Computed values

Within DFT-PBEsol, Bi_S (next to 6 Pb) in Sn2Pb3S2Se3 (R3m, rhombohedral) (sublattice concentration 1/8) is found to have a calculated HOMO-LUMO energy gap ΔE_HL of 0.000 eV.
F_O in BiBa3NaO6 (R-3c, rhombohedral) (sublattice concentration 1/24) was studied in HISS, where its calculated HOMO-LUMO energy gap ΔE_HL equals 1.725 eV, its total spin moment per cell equals 1 Bohr magnetons and its maximum atom-resolved spin moment equals 0.181 Bohr magnetons.
Within DFT-HSE06, Ti_Nb (site 3 of 4) in Nb5Ta3P8 (Amm2, orthorhombic) (sublattice concentration 1/10) is found to have a calculated HOMO-LUMO energy gap ΔE_HL of 0.000 eV.
Within DFT-HSE06, Ca_La (19-fold site) in Ti2La2SiO9 (C2/m, monoclinic) (sublattice concentration 1/4) is found to have a calculated HOMO-LUMO energy gap ΔE_HL of 2.260 eV, a total spin moment per cell of 1 Bohr magnetons and a maximum atom-resolved spin moment of 0.438 Bohr magnetons.
Within rev-vdW-DF2, P_S in W2SSeTe2 (P3m1, trigonal) (sublattice concentration 1/4) is found to have a calculated HOMO-LUMO energy gap ΔE_HL of 0.000 eV.
Se_Mo^× in MoW3Se4Te4 (P-6m2, hexagonal) (48 atoms/cell) was studied in RS-DDH (remark: doubtful: the run may have ended in a false, metastable or unconverged electronic or spin state), where its calculated HOMO-LUMO energy gap ΔE_HL equals 0.000 eV, its total spin moment per cell equals 0.500 Bohr magnetons and its maximum atom-resolved spin moment equals 0.096 Bohr magnetons.
Hg7Se3Te4 (Cm, monoclinic) was studied in N12, where its calculated HOMO-LUMO energy gap ΔE_HL equals 0.000 eV.
Within DD-RSH-CAM, Cu substituting for Si in orthorhombic SiSe2 (Ibam) (1 in 12) is found to have a calculated HOMO-LUMO energy gap ΔE_HL of 0.954 eV, a total spin moment per cell of 1 Bohr magnetons and a maximum atom-resolved spin moment of 0.546 Bohr magnetons.
Mn_Ta in TaTe4 (C2/c, monoclinic) (sublattice concentration 1/6) was studied in MS-PBEl (remark: doubtful: the moment doesn't fit the electron count, so bands are partly filled on this k-mesh), where its calculated HOMO-LUMO energy gap ΔE_HL equals 0.000 eV.
CoB2O4 (C2/c, monoclinic) was studied in HISS (remark: not the ground state), where its calculated HOMO-LUMO energy gap ΔE_HL equals 4.797 eV and its maximum atom-resolved spin moment equals 2.718 Bohr magnetons.
Within DFT-r2SCAN, S_N in cubic Cu3N (sublattice concentration 1/8) is found to have a calculated HOMO-LUMO energy gap ΔE_HL of 0.000 eV.
Ge_W in monoclinic WZnO4 (sublattice concentration 1/4) was studied in DD-RSH-CAM, where its calculated HOMO-LUMO energy gap ΔE_HL equals 4.239 eV, its total spin moment per cell equals 2 Bohr magnetons and its maximum atom-resolved spin moment equals 0.790 Bohr magnetons.